Simulation summary

Compound, Symmetry, Case, Method, Surface energy [J/m²]
V₃CP, #63, "(100) face, outermost layer V₃CP, subsurface V₃CP", r²SCAN, 2.92